Simulation summary

λ-MnO2 by r²SCAN (remark: not the ground state) -> lattice constant a 8.033 Å; vs experiment: a = 8.029 Å (spinel (λ))
Ag2O3 (Fdd2, orthorhombic), vanadium incorporated on the Ag sublattice, 1 of 12 replaced by r²SCAN -> lattice constant a 10.50 Å, lattice constant b 12.98 Å, lattice constant c 3.648 Å, mean distance from the doped site to its 4 nearest neighbours 1.853 Å, change in volume per atom -0.666 %
VPd3Te8 (C2/m, monoclinic), Br incorporated on the Te sublattice (Br_Te) (site 1 of 3), 1 of 24 replaced by r²SCAN (remark: not the ground state) -> lattice constant a 11.04 Å, lattice constant b 8.057 Å, lattice constant c 8.848 Å, mean distance from the doped site to its 3 nearest neighbours 2.695 Å, change in volume per atom -0.057 %
Ba3NiO4 (R-3c, rhombohedral), B incorporated on the Ni sublattice (BNi), 1 of 4 replaced by r²SCAN -> lattice constant a 7.794 Å, lattice constant c 16.62 Å, mean distance from the doped site to its 3 nearest neighbours 1.395 Å, change in volume per atom -1.169 %
In2Ga2P3As (P1) by r²SCAN -> lattice constant a 4.038 Å, lattice constant b 6.996 Å, lattice constant c 13.96 Å
MgBeSn2As4 (I-4, tetragonal) by HSE -> lattice constant a 5.803 Å, lattice constant c 11.75 Å, density 4.786 g/cm³, mean distance to the nearest neighbour 2.411 Å, shortest distance between two atoms 2.292 Å
In3GaS4Te2 (Cm, monoclinic), N incorporated on the S sublattice (NS) (site 4 of 4), 1 of 12 replaced by r²SCAN -> lattice constant a 13.74 Å, lattice constant b 3.968 Å, lattice constant c 11.92 Å, mean distance from the doped site to its 2 nearest neighbours 1.894 Å, change in volume per atom -1.431 %
Hf2TaSe6 (R-3, rhombohedral) by r2SCAN+D3(BJ) -> lattice constant a 6.318 Å, lattice constant c 18.64 Å, density 7.822 g/cm³, mean distance to the nearest neighbour 2.616 Å, mean distance from Hf to its 6 nearest neighbours 2.654 Å
Au4FBr3 (Cmm2), Pt substituting for Au (next to 2 Br), 1 in 16 by r2SCAN+D3(BJ) -> lattice constant a 5.799 Å, lattice constant b 5.894 Å, lattice constant c 11.31 Å, mean distance from the doped site to its 2 nearest neighbours 2.433 Å, change in volume per atom -1.401 %
BaGa4Al3 (P4/mmm, tetragonal), Zn incorporated on the Al sublattice (ZnAl) (8-fold site), doped with 8.33% zinc by r²SCAN -> lattice constant a 4.682 Å, lattice constant c 7.808 Å, mean distance from the doped site to its 8 nearest neighbours 2.649 Å, change in volume per atom -0.818 %
WMoS2Te2 (Pm, monoclinic) by r2SCAN+rVV10 -> lattice constant a 5.768 Å, lattice constant b 3.348 Å, lattice constant c 13.70 Å
rock-salt HfC (Fm-3m, cubic), Sn incorporated on the Hf sublattice (SnHf), 1 of 16 replaced by r²SCAN -> lattice constant a 4.642 Å, mean distance from the doped site to its 6 nearest neighbours 2.358 Å, change in volume per atom 0.484 %